formula & method & remark & result \\
\hline
R3m InSe(0001) on P-4m2 AlInP2(100) [zincblende (110)] & r2SCAN+rVV10 with HSE06 band edges & - & ΔE$_{v}$ (InSe relative to AlInP$_{2}$) 0.0504 eV; ΔE$_{c}$ (InSe relative to AlInP$_{2}$) -1.01 eV \\
rock-salt LiF (100) with a rhombohedral KYS$_{2}$ (10-14) overlayer & r2SCAN+rVV10 with HSE06 band edges & - & ΔE$_{v}$ (KYS$_{2}$ relative to LiF) 4.63 eV; ΔE$_{c}$ (KYS$_{2}$ relative to LiF) -3.97 eV \\
cubic InP (110) with an α-Nd$_{2}$S$_{3}$ (101) overlayer & r2SCAN+rVV10 with HSE06 band edges & 4f levels left out & ΔE$_{v}$ (Nd$_{2}$S$_{3}$ relative to InP) -0.305 eV; ΔE$_{c}$ (Nd$_{2}$S$_{3}$ relative to InP) -0.258 eV \\
PdBi$_{2}$/1L MoSe$_{2}$ junction & r2SCAN+rVV10 & - & unrelaxed separation energy per unit area 0.366 J/m²; vertical distance between the monolayer and the surface 3.46 Å; contact work function 3.81 eV; ΔE$_{vac}$ on adding the sheet 0.428 eV \\